First-principles data

Ba2Mn2Sb3Bi (Immm) was studied in DFT-PBE, where its magnetic moment equals 0.0 μB/atom.

Sn2NbMo2S10 (P-3m1) was studied in DFT (LDA), where its mean density of states in a window of roughly ±0.4 eV centred on EF equals 0.421 states/eV per atom.